DFT results

In3GaAs2Sb2 in Cm, ε_biax = +2.4% in the (010) plane by WC → volume 30.7 Å³/atom